DFT results

## MgO(111) surface carrying 13.1 bridging OH groups per nm², band of the Hf-O stretch of O bonded to Hf and three Mg (mixed with the Mg-O stretch of O bonded to Hf and three Mg; one mode per cell) at the reacting site after the step O-H* + Hf(NMe2)4 → O-Hf(NMe2)3* + HNMe2, 0.9 nm² per periodic cell
r²SCAN+rVV10 results
remark: such values missed their lab check in r2SCAN+rVV10; the product may have lower forms
harmonic wavenumber: 675 cm^-1
harmonic wavenumber with deuterium substituted for hydrogen: 674 cm^-1

## NbN (space group P-6m2), Fe-for-Nb substitution, chemical-potential range limited by precipitation of the pure elements or by vacancies forming spontaneously, without other compounds as competing phases
DFT-r2SCAN results
remark: not checked against measurements
Fe impurity formation energy in the Nb-rich limit, referenced to bulk Fe: 2.78 eV
Fe impurity formation energy in the N-rich limit, referenced to bulk Fe: 0.13 eV

## (101) surface of α-cristobalite SiO2 with 4.9 Q³ silanols/nm², band of the umbrella of CH3 bonded to Si (2 modes per cell) at the reacting site after the step O-H* + SiMe3(NC4H8) → O-SiMe2(NC4H8)* + CH4, 1.6 nm² per periodic cell
DFT-PBEsol results
remark: such values missed their lab check in r2SCAN+rVV10; the product may have lower forms
harmonic band position averaged over modes with intensities as weights: 1222 cm^-1

## Ga2O3 in the amorphous state, O atom (bonded to 3 Ga; 3.62 Å from the defect) at an O vacancy holding one H (charge +1; as H on metal; the missing O was bonded to 3 Ga; nearest metals Ga at 1.9 Å, Ga at 2.1 Å, Ga at 2.1 Å, Ga at 3.0 Å and Ga at 3.2 Å)
HSE06 on r²SCAN geometries results
remark: such values missed their lab check; a learned potential made the glass
¹⁷O quadrupolar coupling constant C_Q: 5.32 MHz

## amorphous 5:1:6 indium-gallium-zinc oxide, O atom (neighbours Zn at 2.00 Å (which has 4 O), In at 2.09 Å (4 O), Zn at 2.11 Å (4 O), In at 2.30 Å (6 O); 2.69 Å from the defect) at an O vacancy (charge +2; the missing O was bonded to 2 In and 2 Zn; nearest metals Zn at 2.1 Å, In at 2.2 Å, In at 2.3 Å, Zn at 2.4 Å and Zn at 3.2 Å)
r²SCAN with a full core hole results
remark: such values missed their lab check; a learned potential made the glass
O K-edge absorption onset shift relative to the same atom without the defect: -0.20 eV
defect-induced shift of the same atom's O K-edge absorption centroid: 0.13 eV

## otherwise hydrogen-covered GaN(000-1) surface, reaction SiH3* + H* → SiH4(g) (recombinative desorption) at two neighbouring top atoms (N-SiH3 and N-H), three out of four top-layer atoms carry H, 1.05 nm² simulation cell
RPBE//r²SCAN+rVV10 results
remark: not checked against measurements
ΔE_rxn (separated products): 4.46 eV

## AlH2Cl adsorbed on Al-terminated D023-ZrAl3(110)
RPBE//rev-vdW-DF2 results
remark: the same calculation in rev-vdW-DF2 missed its lab check
energy of adsorption (negative = exothermic): -1.69 eV
formation energy relative to Al(s), HCl(g) and H2(g): -1.90 eV

## Ru (space group P63/mmc), randomly distributed substitutional Mn on Ru sites, 12.0 per 100 host sites, ferromagnetic initial configuration
r²SCAN on PBEsol geometries results
remark: some moments ended antiparallel, which may not be the lowest order; this functional tends to overestimate metals' moments
mean absolute value of the on-site magnetic moments mi: 0.49 Bohr magnetons
maximum absolute atomic magnetic moment: 2.94 Bohr magnetons

## a-Si2N2O slab carrying 1.7 NH2, 3.4 OH and 3.4 NH per nm² of surface, etch step (*O)Si(OH)3 + H2O(g) → *OH + Si(OH)4(g) (H2O breaking the last Si-O back bond; once the site has reacted with 2 H2O), initial coordination shell of the reacting Si: 4 O at 1.62, 1.63, 1.63 and 1.68 Å, scissile bond 1.68 Å, supercell area 1.18 nm²
transition-state theory on RPBE//r²SCAN+rVV10 results
remark: r2SCAN+rVV10 missed its lab check on barriers; a higher saddle may lie on the way; its edge-sharing tetrahedra may be unusually reactive; one patch of a glass that a learned potential made; one site of one small amorphous model; the surface is metastable, as it has a lower form
log10 of the reaction rate per free site in s⁻¹ from the gas phase at 1 Torr and 25 °C: -18.2
log10 of the reaction rate per free site in s⁻¹ from the gas phase at 1 Torr and 250 °C: -9.6
log10 of the reaction rate per free site in s⁻¹ from the gas phase at 1 Torr and 600 °C: -4.9

## monoclinic ZrO2 (space group P21/c), Mn on Zr's site, charge +2, spin 1/2, about C1 symmetry, nucleus: Mn with 6 O at 1.84 to 2.00 Å, part of the defect and with the most spin
DFT-HSE06 results
remark: not checked against measurements; the ground state is unsure; may be spin-contaminated
⁵⁵Mn quadrupole coupling constant CQ: 26.6 MHz
electric field gradient asymmetry parameter: 0.36

## gaseous Cu(dmae)2, name: bis(2-dimethylaminoethoxo)copper
ωB97M-V//ωB97X-D3(BJ) results
weight of Cu-centered 3d orbitals in the vertical-ionization hole orbital: 37 %
weight of O-centered 2p orbitals in the vertical-ionization hole orbital: 28 %
weight of N-centered 2p orbitals in the vertical-ionization hole orbital: 22 %
weight of H-centered 1s orbitals in the vertical-ionization hole orbital: 6 %
√⟨r²⟩ of the orbital emptied upon vertical ionization: 1.9 Å

## hydroxylated monoclinic HfO2(001) slab carrying 7.6 bridging OH groups per square nanometer, band of the O-H stretch of OH bonded to two Hf (the lower in wavenumber of 2 such; one mode per cell) at the reacting site after the step O-H* + O-MoO2Cl* → (O)2MoO2* + HCl (earlier: MoO2Cl2 binds at O-H and loses Cl as HCl), 1.1 nm² per periodic cell
rev-vdW-DF2 results
remark: the product may have lower forms
mean bond length ⟨r⟩ of the stretching bonds: 0.972 Å

## amorphous 1:2:1 indium-gallium-zinc oxide, O atom (neighbours Ga at 1.92 Å (which has 5 O), Zn at 1.96 Å (4 O), Zn at 2.08 Å (4 O), In at 2.11 Å (6 O)), defect-free cell from quench 8, reconstructed into a lower-energy geometry, 1 eV spectral smearing, energy scale anchored to the experimental peak of ZnO
r²SCAN with a full core hole results
remark: such values missed their lab check; a learned potential made the glass
onset energy of the oxygen K-edge NEXAFS spectrum at the 0.25 Mb level: 532.42 eV
O K-edge XAS centroid (528–548 eV): 538.95 eV
O K-edge XANES peak energy (peak 1 of 2): 534.5 eV
photon energy of O K-edge absorption peak 2 of 2: 540.3 eV

## clean (0001)-oriented α-Al2O3 surface, surface Al atom (bonded to 3 O, and to F of the adsorbate; 0.3 Å above the adsorbate-free surface's top heavy atom; one of 3 alike) beside intact adsorbed TaF5, surface coverage 0.73 nm⁻²
PBEsol ΔSCF on r²SCAN+rVV10 geometries results
remark: its lab check passed, but had no case like this; its calibration, in a metal, may not carry over
EB(Al 2p3/2) (adsorbate-free surface E_vac = 0, calibrated to one experimental line): 79.14 eV

## oxidation in aqueous solution of the Si-Si bond in SiH2-Si on an edge of a ten-silicon-atom cage capped with H, mimicking a (100) face, by H2O2 together with F⁻ ions, 3 more explicit waters, c(etchant) = 1 mol/L, etchant preassembled, oxidation in multiple steps
ωB97M-V/C-PCM//B3LYP-D4 results
remark: this method missed its lab check
G_rel of the reactant complex (RC) at 25 °C, with the infinitely separated reactants set to zero: 32.7 kJ mol⁻¹
free energy of TS1 with respect to the isolated reactants at 25 °C (Si–O formation with 2 H transfers): 72.9 kJ mol⁻¹
free energy of the adduct intermediate relative to the isolated reactants at 25 °C: 62.7 kJ mol⁻¹
ΔG(TS2) vs. separated reactants (Si–O formation, Si–Si and O–O scission, H transfer, 25 °C): 93.4 kJ mol⁻¹
G_rel of the product complex (25 °C, reference: infinitely separated reactants): -456.0 kJ mol⁻¹

## InGaZnO4 in the amorphous state, O atom (bonded to 3 Ga; 2.86 Å from the defect) at interstitial H (charge +1; as a hydroxyl; nearest metals Ga at 2.5 Å, Ga at 2.5 Å, In at 2.8 Å, In at 2.8 Å and Ga at 3.2 Å)
DFT-r2SCAN results
remark: such values missed their lab check; a learned potential made the glass; includes a lasting rearrangement of the glass
¹⁷O quadrupolar coupling constant C_Q: 5.03 MHz
quadrupolar asymmetry parameter ηQ: 0.14

## In-site Cu near the a-HfO2/a-In3GaZn2O8 interface, site in the amorphous In3GaZn2O8 film, 0.6 Å off interface 2, CN = 6 (O)
TASK results
remark: one site in one model; one charge is only metastable; the glass itself may hold the carrier
E(-1/-2) − EV, with EV of amorphous In3GaZn2O8: 2.78 eV

## ZrB2 (space group P6/mmm), Sc diffusing by the vacancy mechanism, on the Zr sublattice, in a pair with one Zr vacancy
DFT-r2SCAN results
remark: not checked against measurements; may not be converged with the cell's size
vacancy–solute binding energy, positive for attraction: -0.19 eV

## MFM capacitor at V = 0 (film: Pca21 ZrO2 (001), both electrodes: TiN (111) with N termination), 8 cation planes thick, rock-salt TiN strained to fit the film, abrupt single-domain model, polarization counted from cubic fluorite, at the interface that the polarization points toward
r²SCAN+rVV10 results
remark: not checked against measurements; an electrode reconstructed; the film reconstructed here
interlayer spacing between the last cation layer of the film and the first electrode layer: 2.12 Å
first-layer buckling of the electrode: 0.12 Å
net charge of the nearer electrode half by Bader partitioning, normalised to interface area: -3.53 e/nm²
average Bader charge per O atom in the film's outermost O layer: -1.26 e
Δz_max of the film's O beyond its outermost cations: 0.49 Å

## β-Si3N4(0001) surface with 6.0 NH2 and 6.0 NH groups per nm², N atom (in Cl4H3N2Si2; bonded to 2 H and N; donating an H bond to N) of the adsorbed product of the step N-Si(SiCl3)Cl2* + N2H4 → N-Si(SiCl3)Cl(NHNH2)* + HCl (earlier: Si2Cl6 binds at N-H and loses Cl as HCl; SiCl3 = trichlorosilyl), surface coverage 0.67 nm⁻²
r²SCAN on r²SCAN+rVV10 geometries results
remark: the product may have lower forms
ground-state QTAIM charge of N: -0.81 e
final-state Bader charge of N, including the core-hole charge: -0.92 e
Bader electrons gained by the adsorbate upon core-hole creation (overestimates the charge transfer): 0.13

## AlSb (space group F-43m), C_Sb substitutional defect at a 30° Shockley partial with Al core, Burgers vector 1/6⟨112⟩, line along ⟨110⟩, glide plane (111), core structure: glide set, with its core atoms paired along the line, one defect per 17.5 Å of line
HSE06 on r²SCAN geometries results
remark: not checked against measurements; includes the potential of a charged line, which depends on the cell
core-site defect level (+1/-1) above bulk Ev: 0.69 eV

## (111)-oriented Si with an otherwise H-saturated surface, reaction Br* + H* → HBr(g) (recombinative desorption) at two neighbouring top atoms (Si-Br and Si-H), A_cell = 1.15 nm²
HSE06-D3(BJ)//r²SCAN+rVV10 results
remark: its electronic state is in doubt; its k-points omit Γ, so the gap may be too wide; the saddle covers only part of the step
calculated band gap of the thin slab at the transition state (surface states included): 0.57 eV

## net deposition reaction MoF6(g) + 14/3 SiH3Cl(g) = MoSi2(s) + 7/6 SiCl4(g) + 3/2 SiF4(g) + 7 H2(g)
optB88-vdW//rev-vdW-DF2 results
remark: this method missed its lab check, putting depositions too far uphill
ΔE_elec of reaction: -7.67 eV
ΔG at 200 °C with each gas at 1 bar: -9.46 eV
ΔG at 300 °C with each gas at 1 bar: -9.79 eV
ΔG at 400 °C with each gas at 1 bar: -10.13 eV

## WCl5* → WCl4* + Cl* on W-precovered, Si-terminated tetragonal WSi2(112) (18.5 W/nm²), slab cell with a surface area of 1.24 nm²
rev-vdW-DF2 results
remark: this method missed its lab check on clean surfaces' barriers; an adsorbed state may be short-lived; it may split as it lands; the layer is metastable; the saddle is mainly another motion than the bond's breaking; further bonds break past the saddle
activation energy from the adsorbed reactant: 0.12 eV

## AlV2C (space group P63/mmc), Fe diffusing by the vacancy mechanism, on the Al sublattice, in a pair with one Al vacancy
DFT-r2SCAN results
remark: this method missed its lab check; diffusion in real samples may be far faster
equilibrium-vacancy diffusion activation energy with μ_Al set to bulk Al: 4.03 eV

## short-circuited metal-insulator-metal stack (metal: W(110), insulator: wurtzite AlN(0001)), 8 cation planes thick, bcc W strained to fit the film, abrupt single-domain model, polarized from bottom to top, with one N vacancy in the layer of cation plane 4 from the bottom, one per 42 Å², neutral cell
PBEsol on r²SCAN+rVV10 geometries results
remark: not checked against measurements
uncorrected E_form per vacancy with μ set by N2 at 0 K: 5.42 eV

## reaction Ir(C2H4)2(Cp)* → Ir(C2H4)2* + (Cp)* on Ir(111) precovered with 7.4 O per nm², slab cell with a surface area of 1.61 nm²
harmonic transition-state theory on RPBE//rev-vdW-DF2 results
remark: the barrier may be far too high, as the path may not begin at the reactant's lowest pose; DFT didn't follow the whole path; may be too fast, as any rise to the separated fragments isn't counted; the reactant is unbound in this method, so this means little
log10 k_fwd (s⁻¹) at 200 °C: -4.1
log10 k_fwd (s⁻¹) at 300 °C: -1.1
log10 k_fwd (s⁻¹) at 400 °C: 1.1

## the gas-phase reaction MoH2Cp2 + SiH(OSiH3)3 → MoH(Si(OSiH3)3)Cp2 + H2, second reactant: a molecular model of a hydride; surface modeled: silica
ωB97X-D3(BJ) results
r_Mo–Si (new bond in product 1): 2.45 Å
Mayer bond order (MBO) of the newly formed Mo–Si bond in the first product: 0.92
q_Hirshfeld(Mo) in product 1: 0.32 e
newly formed H–H bond length in the second product: 0.76 Å
Mayer bond order of the newly formed hydrogen–hydrogen bond in the second product: 1.00

## reaction Ti(N(CH3)2)3(Cp)* → Ti(CH3NCH2)(N(CH3)2)2(Cp)* + H* on Si-terminated C54-TiSi2(111) precovered with 2.8 (Cp) per nm², slab cell with a surface area of 1.82 nm²
rev-vdW-DF2 results
remark: this method missed its lab check on clean surfaces' barriers; it binds differently on the clean surface
transition-state energy relative to that on the clean surface, both referenced to the gas phase: 0.47 eV

## amorphous InZnO_x (In/Zn = 1/3), Zn atom (bonded to 4 O; 3.35 Å from the defect) at interstitial H (charge -1; as a hydroxyl; nearest metals Zn at 2.2 Å, Zn at 2.4 Å, Zn at 2.5 Å, Zn at 2.5 Å and Zn at 2.6 Å)
LAK on r²SCAN geometries results
remark: such values missed their lab check; a learned potential made the glass; it may ionize in a larger cell; metals trap two of the electrons, and in HSE06 such forms are almost never as stable as charge +1
QCC C_Q for Zn-67: 13.9 MHz

## bare Co(0001) slab, C atom (bonded to O and Co, and to 3 Co of the surface; one of 2 alike) of intact adsorbed CoCp(CO)2, surface coverage 1.19 nm⁻²
PBEsol ΔSCF on r²SCAN+rVV10 geometries results
remark: not checked against measurements
C 1s binding energy shift vs. C bound to O and Co in gaseous CpCo(CO)2 (adsorbate-free surface's work function added): -2.18 eV

## Si0.5Ge0.5(100)-(2×1):F (one F per dimer atom), etch step (*Si)GeF3 + HF(g) → *SiH + GeF4(g) (HF breaking the last Ge-Si back bond; once the site has reacted with 2 F2), at the Ge that starts bonded to F at 1.70, F at 1.76, F at 1.76, F at 2.27 and Si at 2.37 Å, whose 2.37 Å bond breaks, 1.22 nm² cell
r²SCAN+rVV10 results
remark: this method missed its lab check on barriers; one random arrangement of the alloy
reaction barrier measured from the adsorbed initial state: 1.92 eV
E(TS) − E(separated reactants): 1.51 eV
overall barrier height (greatest energy of any state above any preceding one, desorption steps included): 1.92 eV